Simulation summary

Task: estimate the rev-vdW-DF2 result for Ga_Sn (site 2 of 2) in SnSi2Ge3 (P1) (substituted fraction x = 1/4) (remark: doubtful: it includes the strain energy of another functional's geometry).
Answer: substitution energy -0.3 eV

Q: What does PET-OMat-S (machine-learned potential) give for Sn4Co3Au (P2/m)?
A: The formation energy is -0.1 eV/atom.

Q: What does PET-MAD-S 1.6 (machine-learned potential) give for a (11-20)-oriented InGaSbBi surface (R3m) (6.8 Å thick film)?
A: The surface energy is 0.4 J/m2.

Q: What does DFT-r2SCAN give for the (110) surface of zinc-blende BP (F-43m) (4.8 Å film) (remark: doubtful: it includes the strain energy of another functional's geometry)?
A: The surface energy is 2.2 J/m2.